Simulation summary

Q: What does transition-state theory on rev-vdW-DF2//r2SCAN+rVV10 give for the reaction O-H* + Ru(tmm)(CO)3 → O-Ru(CO)3(tmm·H)* (Ru(tmm)(CO)3 = tricarbonyl(trimethylenemethane)ruthenium) at a full inhibitor layer of acetic acid (bound by AcOH + OH* → C2H3O2* + H2O; 3.4 per nm²) on a-SiO2 slab with 4.1 surface OH per nm² (1.45 nm² surface unit cell, gas-phase pressure of 10 Pa) (remark: not checked against measurements; an unconfirmed saddle; one patch of a glass that a learned potential made; the slab has a lower form; with estimated vibrations)?
A: The log10 of the forward rate constant from the adsorbed state (s⁻¹) at 250 °C is -4.2.

Task: estimate the rev-vdW-DF2 result for an ordered monolayer of the phosphonic acid C10H6F17O3P (R-PO(OH)2 → RPO3H* + ½ H2, R = 1H,1H,2H,2H-perfluorodecyl) on clean Cu(111) (molecules packed at 3.64 per nm², 2 to a cell) (remark: this kind of calculation missed its lab check; such tilts were far too large).
Answer: mean chain tilt from the substrate normal 27 deg

Task: estimate the CCSD(T)//ωB97X-D3(BJ) result for the gas-phase dissociation GeH3(vinyl) → GeH3 + C2H3 (remark: not checked against measurements).
Answer: bond dissociation energy D_0 3.66 eV

Task: estimate the rev-vdW-DF2 result for the HF(a) → F(a) + H(a) dissociation step on the W(110) facet (remark: this method missed its lab check).
Answer: activation energy from the adsorbed reactant 0.08 eV and TS energy vs. gas-phase reactant -0.23 eV